Calculated properties

Si on the Ti site at the (113) twin boundary in C54 TiSi2, substituting on the most compressed Ti site, one antisite atom per 0.72 nm², with a the shortest axis and c the longest
functional: r²SCAN
remark: not checked against measurements; the antisite atom relaxes over 1 Å off that site
energy change on moving the solute from a substitutional site in bulk TiSi2 to the segregation site: -1.06 eV

O vacancy with added H near the amorphous Al2O3/amorphous InGa3Zn2O8 interface, 1.1 Å into the a-InGa3Zn2O8 from interface 1
functional: r²SCAN
remark: one site in one model; a metastable level in HSE06; the glass itself may hold the carrier; the passivant doesn't stay bonded at the defect; includes a wider rearrangement of the stack; the same calculation in HSE06 missed its lab check
thermodynamic transition level ε(+2/+1) relative to the valence band maximum of amorphous InGa3Zn2O8: 1.50 eV

wurtzite GaN (space group P63mc, no. 186), fluorine at an interstitial site adjacent to fluorine at an interstitial site, charge -1, spin 1/2, about Cs symmetry, nucleus: Ga with 4 N at 1.92 to 1.95 Å, 4.02 Å from the atom with the most spin, mean of 2 alike
functional: r2SCAN on HSE06 geometries
remark: the isotropic part lacks core polarization; in a test radical the isotropic part was over 25% off the all-electron value
gallium-69 contact hyperfine constant: -4.20 MHz
⁶⁹Ga anisotropic hyperfine parameter b (A∥ = a + 2b): 1.09 MHz

m-HfO2, substitutional tungsten impurity at the hafnium site, N↑ − N↓ equivalent to 1 μB at q = +1 and 2 μB at q = 0
functional: DD-r2SCAN
(0/+) defect level above the top of the valence band: 3.77 eV
(0/+) defect level below the bottom of the conduction band: 2.81 eV